Computed values

| compound | space group | system | method | remark | result |
|---|---|---|---|---|---|
| clean (100)-oriented TiN surface | - | inhibitor layer of 1-octanethiol (bound by OctSH → C8H17S* + ½ H2), surface cell area 1.78 nm² | r2SCAN+rVV10 | this method missed its lab check on layers' densities and losses | stepwise reaction energy per added molecule for a coverage increase from 3.9 to 4.5 molecules/nm² -1.78 eV; stepwise reaction energy per added molecule for a coverage increase from 4.5 to 5 molecules/nm² -1.84 eV |
| the gas-phase reaction AlCl3(thf) → AlCl3 + THF | - | thf: tetrahydrofuran | PBE0-D3(BJ) | this method missed its lab check | DH_298 (bond dissociation enthalpy) 150.0 kJ mol⁻¹; reaction entropy at 298 K and 1 bar 162 J/(mol K) |
| complex of one oxygen vacancy and 2 hydrogen atoms near the a-Al2O3/a-InGa3Zn2O8 interface | - | at a depth of 0.8 Å in amorphous InGa3Zn2O8 from interface 2 | DFT-r2SCAN | one site in one model; shallow levels aren't counted; the passivant doesn't stay bonded at the defect | stable charge state across the a-InGa3Zn2O8 band gap 4 e |
| single Zn adatom on bare α-quartz SiO2(0001), closed by siloxane bridges | - | - | r2SCAN+rVV10 | this method missed its lab check on metal adatoms | energy change on adsorbing an isolated atom on the surface (negative if bound) -0.107 eV |
| C2H2(ads) → 2 CH(ads) on Ir(111) with 15.5 preadsorbed Zn atoms per nm² | - | supercell area of 1.03 nm² | optB88-vdW//rev-vdW-DF2 | the same calculation in rev-vdW-DF2 missed its lab check on clean surfaces' barriers; the saddle has no imaginary mode on a rigid slab; the clean surface's value is doubtful | difference in gas-referenced transition-state energy between the covered and clean surfaces (covered − clean) 3.69 eV |
| bare Ta(110) | - | C atom (in C8H10O2Ru; bonded to 2 H, C and Ru; one of 2 alike) of the adsorbed product of the step Ru(dmbd)(CO)3 → Ru(dmbd)(CO)2* + CO* (dmbd = 2,3-dimethylbutadiene), coverage 0.81 per nm² | r2SCAN+rVV10 | the product may have lower forms | d_C-H 1.08 angstrom; C-C bond distance 1.42 angstrom; d_C-Ru 2.26 angstrom; z − z(top heavy atom of the adsorbate-free surface) 3.5 angstrom |
| beta-trisilicon tetranitride | - | As replacing N (As_N), charge -3, spin 1/2, on the N site with 3 Si at a mean 1.74 Å, about C1 symmetry, nucleus: Si with 4 N at 1.75 to 1.79 Å, 2.63 Å from the atom with the most spin | PBEsol on HSE06 geometries | this charge is never the stable one | integrated spin magnetization in the atom's Voronoi volume 0.032 electrons |
| reaction Al(CH3)2(Cp)* → Al(CH3)2* + (Cp)* on Al/Sc-terminated Al3Sc(111) | - | - | harmonic transition-state theory on optB88-vdW//rev-vdW-DF2 | the same calculation in rev-vdW-DF2 missed its lab check on barriers | log10(kf/s⁻¹) at 200 °C 10.9; log10(kf/s⁻¹) at 300 °C 11.2; log10(kf/s⁻¹) at 400 °C 11.4; log₁₀(k_−1/s⁻¹), reverse step, per site with θ = 1 for each reacting adsorbate, T = 300 °C 2.8; log10 of the reactive sticking probability at 300 °C 0.0 |
| Li single atom + V_Se(top) in free-standing 1H-MoSe2 monolayer | - | in its adsorbed configuration, reached from the upper face | r2SCAN+rVV10 | this method missed its lab check | z coordinate relative to the sheet's mid-plane 2.35 angstrom |
| SiH adlayer on the Ru(10-11) surface | - | supercell area of 0.93 nm² | RPBE//rev-vdW-DF2 | - | mean formation energy per adsorbate at 15.1 per nm², against SiH4(g) and H2(g) -1.04 eV |
| gaseous CoH2F | - | name: fluorodihydridocobalt | ωB97M-V without VV10//ωB97X-D3(BJ) | a ground state's spin is unsure; a species has a lower, rearranged form | permanent dipole moment 3.54 D |
| CaRh2P2 | No. 139 | geometry optimized at the r²SCAN level | r2SCAN + Boltzmann transport with a constant mean free path | not checked against measurements | orbital magnetoresistance with the field perpendicular to the current (three-axis average, field × mean free path = 100 T nm) 1.9 %; orbital magnetoresistance with the field perpendicular to the current (three-axis average, field × mean free path = 1000 T nm) 62 %; longitudinal orbital magnetoresistance Δρ/ρ at Bℓ = 100 T nm, averaged over three axes 0.79 %; longitudinal orbital magnetoresistance Δρ/ρ at Bℓ = 1000 T nm, averaged over three axes 15 % |
| clean (-111) face of HfO2 in the monoclinic phase | - | F atom (bonded to C; one of 5 alike) of intact adsorbed hexafluoroacetylacetone (enol), coverage 0.76 × 10¹⁴ cm⁻² | HSE06 ΔSCF on r2SCAN+rVV10 geometries | not checked against measurements; at best metastable, as a reacted form is lower | chemical shift ΔEb of the F 1s photoelectron line against C-bonded F (1.35 Å from its heavy-atom neighbour) in hexafluoroacetylacetone vapour -1.04 eV |
| gas-phase ion-pair formation e⁻ + Zn(CH2tBu)Cl → ZnCl⁻ + CH2tBu⁺ (rearranged) + e⁻ | - | - | r2SCAN-D4//ωB97X-D3(BJ) | not checked against measurements | thermochemical threshold Eth(0 K) 7.33 eV |
| wurtzite AlN with Mg on 4.17% of the cation sites and O on 4.17% of the anion sites | - | stress-free, Al46Mg2N46O2 SQS supercell, one configuration, monodomain | DFT-HSE06 | not checked against measurements | elastic constant C11 392 GPa; elastic constant C12 139 GPa; elastic constant C13 110 GPa; elastic constant C33 361 GPa; elastic constant C44 119 GPa |
| disilicon dinitride oxide (Si2N2O) | - | recoil event initiated on the nitrogen sublattice, sinoite-type, a > b > c, coordinated by 3 Si, 200-atom cell, T = 0 K, initial velocity along [0.34 0.45 -1], 51° from a bond vector toward a neighbor, aimed to miss the Si atom 1.1 Å ahead by 1.3 Å | r2SCAN molecular dynamics | this method missed its lab check in oxides; from the kinematics of one head-on collision with a free atom | minimum incident Xe ion energy to transfer the threshold displacement energy (any surviving defect) 47.1 eV; knock-on threshold Eth (incident electron energy, any stable defect) 95.7 keV |
| alpha-aluminum(III) oxide | No. 167 | Ge replacing Al (Ge_Al), net charge +1 e | DFT-HSE06 | - | d(Ge–O) for the 3 closest O atoms 1.85 angstrom; Ge–O stretching force constant for the 3 nearest O neighbors 11.3 eV/Å²; Ge–O distance (4th to 6th nearest O atoms) 1.95 angstrom; Ge–O stretching force constant for the 4th to 6th nearest O atoms 4.4 eV/Å² |
| HBr on the 0.5 ML threefold-O (2×1) precovered Mo(110) surface | - | coverage 0.89 per nm², reacted: split into Br (on Mo) and H (on Mo), 1 Br-H bond opened | rev-vdW-DF2 | - | length of the shortest adsorbate-to-surface Br-Mo bond 2.64 angstrom |
| corundum-type gallium sesquioxide | - | Sb replacing Ga (Sb_Ga) | DD-RSH-CAM | a further charge may be stable | maximum stable charge state, q_max 2 e; lowest value of q among the stable charge states 0.00 e |
| gas-phase dissociative ionization e⁻ + HfCl4(SMe2) → HfCl3(SMe2)⁺ + Cl + 2 e⁻ | - | - | PBE0-D3(BJ)//ωB97X-D3(BJ) | not checked against measurements | thermochemical threshold Eth(0 K) 10.80 eV |
| hydrogen interstitial (H_i) in a-In-Ga-Zn-O with In:Ga:Zn = 1:1:2 | - | average over sites | HISS | a learned potential made the glass; not checked against measurements | +1/-1 charge-state transition level measured downward from the CBM (non-hydride configurations excluded at -1) -0.52 eV |
| indium monophosphide (InP) | - | Sb replacing In (Sb_In), charge +2, atom: P with 1 Sb at 2.52 Å and 3 In at 2.63 Å, 2.5 Å from the defect | r2SCAN ΔSCF | such values missed their lab check, which had only other elements; one k-point can split like atoms by about 0.3 eV | P 2p core-electron binding energy shift (ΔCEBE) relative to the pristine lattice 1.15 eV; initial-state component of the phosphorus 2p XPS chemical shift, referenced to the defect-free host 1.24 eV; final-state contribution to the P 2p core-level shift relative to the perfect crystal -0.09 eV |
| antipolar orthorhombic (Pbca) ZrO2 with Al on 3.12% of the cation sites, Sc on 3.12% of the cation sites and compensating vacancies on 1.56% of the O sites | - | stress-free, one quasi-random Zr30AlScO63 cell | DFT (LDA) | not checked against measurements | energy relative to the polar orthorhombic Pca2_1 phase -7.9 meV per formula unit |
| gas-phase dissociative electron attachment e⁻ + C6H6 → Ph + H⁻ | - | parent molecule: benzene | r2SCAN-D4//ωB97X-D3(BJ) | not checked against measurements | thermochemical threshold Eth(0 K) 3.88 eV |
| Si(NH2)3–CH2SiH3 + H3O⁺(aq) (Si–C acid hydrolysis, SiCN cluster model) | - | plus 3 explicit H2O, etchant conc. 1 M, proceeding associatively | PBE0-D3(BJ)/SMD//B3LYP-D4 | this method missed its lab check; probably overstates the barrier, as another protonated group would leave first | Gibbs free energy barrier at 25 °C (largest rise from the reactants or any preceding minimum) 134.3 kJ mol⁻¹; log10 of the Eyring rate constant per bond (s⁻¹) at 25 °C and 1 M etchant -10.7 |
| P42/nmc HfO2 containing 12.5 cation% W and compensating cation vacancies on 6.25% of the cation sites | - | zero pressure, one Hf26W4O64 SQS | DFT-r2SCAN | the same calculation in r2SCAN+rVV10 missed its lab check; the tetragonal cell is distorted, and is tetragonal only on average | mean static relative permittivity at constant strain 27.6; minimum principal value of the static relative permittivity tensor at fixed strain 24.6; intermediate principal clamped static permittivity ε^S 27.9; highest principal static relative permittivity at constant strain 30.4 |
| Ga single atom + V_S(top) in free-standing 1H-MoS2 monolayer | - | - | HSE06+rVV10 on r2SCAN+rVV10 geometries | not checked against measurements | Eb(top→bottom) through the sheet, referenced to the landing site 4.91 eV; ΔE‡ for upward passage through the sheet, relative to the landing site on the lower face 4.54 eV |
| one HF molecule on free-standing graphene with a divacancy whose 4 rim atoms are replaced by O | - | - | transition-state theory on RPBE-D3(0) on r2SCAN+rVV10 geometries | not checked against measurements; rough, by a factor of ten or more; no tunnelling | decadic logarithm of the sheet penetration rate (s⁻¹ per opening, from free gas at 1 bar, 25 °C) -52.5; decadic logarithm of the sheet penetration rate (s⁻¹ per opening, from free gas at 1 bar, 400 °C) -20.7 |
| amorphous InGaZnO4 generated with a cooling rate of 270 K/ps | - | O atom (bonded to 2 Ga and 2 Zn at 1.87 to 2.16 Å), pristine structure from quench run 5 | LAK on r2SCAN geometries | such values missed their lab check; a learned potential made the glass | oxygen-17 quadrupolar coupling C_Q -2.34 MHz |
| non-crystalline In–Ga–Zn oxide with [In]:[Ga]:[Zn] = 2:1:2 | - | O atom (bonded to 1 In, 1 Ga and 2 Zn at 1.93 to 2.13 Å), pristine structure from quench run 2 | HSE06 on r2SCAN geometries | such values missed their lab check; a learned potential made the glass | oxygen-17 quadrupolar coupling C_Q 0.91 MHz |
| charge-compensated Mg-doped tetragonal ZrO2 (P42/nmc) with Mg on 3.12% of cation sites and vacancies on 1.56% of O sites | - | coherent with the (111) plane of the polar phase at +1% biaxial strain, in its own most stable orientation, one SQS supercell (Zr31MgO63) | DFT (LDA) | not checked against measurements | average high-frequency dielectric constant ε∞ 5.47 |
| free-standing ZrO2 slab (parent phase: polar orthorhombic Pca21, orientation: (001), cation layers: 6) | - | bulk P ∥ c, 1 × [substitutional N_O on the +P face, H⁺(ads) on the −P face] per 27 Å² cell | one-shot HSE06 on r2SCAN+rVV10 orbitals and geometries | this method missed its lab check; sensitive to the arrangement of H; the k-mesh can miss a band edge | IE from the bulk valence band edge (P⁺ face) 8.86 eV; ionization energy from the bulk VBM at the negative polar surface 7.52 eV |